Task: estimate the r²SCAN result for a neutral Ga interstitial (Ga<sub>i</sub>) in monoclinic Ga<sub>2</sub>Al<sub>2</sub>AsSb<sub>3</sub> in C2 (supercell size: 32 atoms).
Answer: maximum host-atom displacement Δr<sub>max</sub> 0.190 Å

Q: What does BEEF-vdW give for monoclinic NpAl<sub>4</sub> in C2/c (remark: not the ground state)?
A: The electronic density of states near the Fermi level (within about 0.4 eV) is 1.191 states/eV per atom, the electron spin polarization in an energy window around E<sub>F</sub> is 63.78 % and the largest single-site spin moment (m<sub>max</sub>) is 3.756 μ_B.

Task: estimate the HISS result for orthorhombic Mn<sub>8</sub>GaGe<sub>3</sub> in Amm2 (remark: doubtful: it includes the strain energy of another functional's geometry).
Answer: energy relative to the composition-weighted average of Mn<sub>2</sub>Ge and Mn<sub>2</sub>Ga in their I4/mmm forms -19.97 meV atom⁻¹

Task: estimate the HISS result for a sheet of BiAsSe3 in R3m (3 layers).
Answer: computed bandgap energy 1.01 eV

Q: What does GGA-PBEsol give for tetragonal Nb<sub>4</sub>NiAs in P4/mcc?
A: The average volume per atom is 15.9 Å^3/atom.

Q: What does PET-MAD-S 1.6 (machine-learned potential) give for the neutral F interstitial (F<sub>i</sub>) in orthorhombic Cd<sub>4</sub>SSe<sub>3</sub> in Pmm2 (32 atoms per supercell, pure elements as reference)?
A: The formation energy E<sub>f</sub> is -2.39 eV.

Task: estimate the r²SCAN result for rhombohedral Co<sub>7</sub>Pt<sub>6</sub> in R-3m.
Answer: lattice constant a 4.754 Å, cell parameter along the c axis 26.03 Å, theoretical density 15.48 g/cm^3, average nearest-neighbour interatomic distance 2.498 Å and minimum nearest-neighbour distance 2.366 Å

Task: estimate the GGA-PBEsol result for a (100) slab of tetragonal Li<sub>2</sub>RaSiS<sub>4</sub> in I-42m (thickness t = 13.2 Å).
Answer: ionization energy 5.91 eV

Task: estimate the v2-sregTM result for a (100) slab of orthorhombic WAg in Cmme (thickness t = 7.9 Å).
Answer: WF 4.09 eV

Q: What does r²SCAN give for a neutral Sr vacancy (site 4 of 4) in Sr3Mg2 in P4/mmm (40-atom cell)?
A: The electronic density of states near the Fermi level (within about 0.4 eV) is 0.970 states/eV per atom.

Q: What does r²SCAN give for a (100) slab of tetragonal CoPdSi in P4/nmm (thickness t = 14.0 Å)?
A: The WF is 4.63 eV.

Q: What does r²SCAN give for a (001) slab of tetragonal Co<sub>8</sub>Al in I4/mmm (thickness t = 5.2 Å)?
A: The electronic density of states near the Fermi level (within about 0.2 eV) is 0.593 states/eV per atom, the electron spin polarization in an energy window around E<sub>F</sub> is -42.78 % and the largest single-site spin moment (m<sub>max</sub>) is 1.973 μ_B.

Q: What does HSE give for a Cd dopant on a Cu site (Cd<sub>Cu</sub>) in orthorhombic MgCu<sub>2</sub>SnSe<sub>4</sub> in Pmn2<sub>1</sub> (1 in every 8 substituted)?
A: The ΔE<sub>sub</sub> is 0.42 eV.

Q: What does GGA-PBEsol give for Fe substituting for Nb in Nb2C in P-3m1 (1 in 18)?
A: The electronic density of states near the Fermi level (within about 0.4 eV) is 0.535 states/eV per atom.

Task: estimate the r2SCAN+D3(BJ) result for monoclinic aluminum monosulfide in C2/m.
Answer: theoretical density 2.255 g/cm^3, average nearest-neighbour interatomic distance 2.299 Å, lattice constant a 15.93 Å, cell parameter along the b axis 3.592 Å and mean separation ⟨d⟩ between aluminum and its 4 closest neighbors 2.370 Å

Q: What does GGA-PBEsol give for tetragonal Ni<sub>4</sub>Cu<sub>5</sub> in I4/mmm?
A: The enthalpy of formation is 0.02 eV per atom.

Q: What does GGA-PBEsol give for a neutral Sr interstitial (Sr<sub>i</sub>) in monoclinic Sr<sub>2</sub>Ga<sub>2</sub>Ge in C2/m (30 atoms per supercell, pure elements as reference)?
A: The formation energy E<sub>f</sub> is 1.69 eV.

Task: estimate the r2SCAN+SOC result for Sr2TaN3 in C2/c (remark: doubtful: it includes the strain energy of another functional's geometry).
Answer: enthalpy of formation -1.36 eV per atom

Task: estimate the PBEsol+D3(BJ) result for a (110) slab of antifluorite lithium sulphide (thickness t = 22.1 Å).
Answer: computed minimum direct band gap 3.250 eV

Task: estimate the DFT-LDA result for the (10-11) surface of CoPt2Cu2 in R-3m (9.2 Å film).
Answer: WF 5.11 eV

Q: What does r2SCAN+D3(BJ) give for monoclinic Hf<sub>2</sub>TiS<sub>4</sub>Se<sub>2</sub> in C2/m?
A: The computed bandgap energy is 0.54 eV.

Q: What does r²SCAN give for an Ag dopant on a Mg site (Ag<sub>Mg</sub>) in cubic magnesium germanide (1 in every 16 substituted) (remark: doubtful: the moment doesn't fit the electron count, so bands are partly filled on this k-mesh)?
A: The computed maximum bandgap in the neighbourhood of the Fermi energy is 0.479 eV and the computed energy separation between the highest filled and lowest empty states is 0.000 eV.
In the lab, undoped Mg2Ge (Fm-3m) shows a band gap of 0.57 eV.

Q: What does DFT-LDA give for a Zn dopant on a Sn site (Zn<sub>Sn</sub>) in hexagonal Ti<sub>2</sub>Sn in P6<sub>3</sub>/mmc (1 in every 12 substituted)?
A: The electronic density of states near the Fermi level (within about 0.4 eV) is 1.015 states/eV per atom.

Q: What does GGA-PBEsol give for a sheet of WReSe2S2?
A: The enthalpy of formation is -0.50 eV per atom.